{"formula": "hydroxylated α-cristobalite SiO2(101) (single silanols, 4.9 OH/nm²)", "case": "band of the O-H stretch of weakly hydrogen-bonded OH bonded to Si (one mode per cell) at the reacting site before the step O-Hf(C5H5)(OH)2* + H2O → O-Hf(OH)3* + CpH (earlier: HfCp(NMe2)3 binds at O-H and loses NMe2 as HNMe2, then H2O replaces the grafted group's NMe2 with OH, releasing HNMe2 (twice)), cell area 1.6 nm²", "xc": "PBEsol", "remark": "not checked against measurements; rough, from few k-points", "in-plane infrared intensity Ix + Iy per cell [km/mol]": 530}